formula & system & theory & remark & NQCC C_Q for ¹⁷O [MHz] \\
\hline
low-density amorphous InGaZnO$_4$ (4.75 g/cm³) & O atom (bonded to 2 In and 1 Zn at 2.00 to 2.09 Å), quenched structure 6, no defects & r2SCAN with semicore states & such values missed their lab check; a learned potential made the glass & 4.75 \\